Calculated properties

Dy2CF2 (P-3m1) by r2SCAN+rVV10 -> B0 136 GPa
orthorhombic ordered In0.5Ga0.5S (Cmc21, no. 36) by r2SCAN+rVV10 -> B0 33 GPa
cubic IrSb2 (Pa-3, no. 205) by r2SCAN+rVV10 -> B0 138 GPa
orthorhombic SrCaBN2Cl (Pnma, no. 62) by r²SCAN -> B0 58 GPa